{"compound": "orthorhombic Ag2SbTe2Se", "space_group": "Cmc21, No. 36", "method": "r²SCAN+rVV10", "remark": "doubtful: it includes the strain energy of another functional's geometry", "energy of formation [eV/atom]": -0.03}